Simulation summary

α-cristobalite SiO₂(101) surface with 4.9 single silanol groups per nm², band of the antisymmetric N-H stretch of NH2 bonded to Hf (one mode per cell) at the reacting site after the step O-HfBr3* + NH3 → O-HfBr2(NH2)* + HBr (earlier: HfBr4 binds at O-H and loses Br as HBr), cell area 1.6 nm² by PBEsol (remark: not checked against measurements; another conformer than in r2SCAN+rVV10; the product may have lower forms; rough, from few k-points) → infrared band strength per cell, summed over the two in-plane axes 6.3 km/mol